Pt₃Ti₂ZrSi₃ (P3m1, trigonal), (112̄0)-oriented surface, 4.2 Å slab; TM; work function 3.8 eV
AlCu₂Ba (Pmmn, orthorhombic), (010)-oriented surface, 6.9 Å slab; vdW-DF2; work function 3.2 eV
AuNb₂C (R3m, rhombohedral), (112̄0)-oriented surface, 6.2 Å slab; GGA-PBEsol; work function 3.5 eV
BiSb₂Te₄ (R3̄m, rhombohedral), 2D sheet, layer count 1; rVV10; work function 4.4 eV
Co₂Sc₅ (C2/c, monoclinic), (001)-oriented surface, 12.6 Å slab; GGA-PBEsol; work function 3.5 eV
GaIn₂Mg₃Ca₃ (P6̄2m, hexagonal), (101̄0)-oriented surface, 20.6 Å slab; DFT-LDA; work function 2.6 eV
Al₂Zr₃ (P4₂/mnm, tetragonal), (100)-oriented surface, 11.4 Å slab; r2SCAN meta-GGA; work function 3.6 eV
TiMoC, (11-20) film, about 8 Å thick, with Zr for the outermost Ti; HSE06 hybrid DFT; work function 3.0 eV
Al₂CuNiLa (P4/nmm, tetragonal), (100)-oriented surface, 4.2 Å slab; GGA-PBEsol; work function 3.0 eV
Y3C2 (P-3m1), (11-20) surface, 5.4 Å film; HSE06 hybrid DFT; work function 2.6 eV
AlCuFe (P4/nmm, tetragonal), (100)-oriented surface, 7.3 Å slab; r2SCAN meta-GGA; work function 3.9 eV
ZnRuLa (P6̄2m, hexagonal), (101̄0)-oriented surface, 6.0 Å slab; HSE06 hybrid DFT; work function 2.7 eV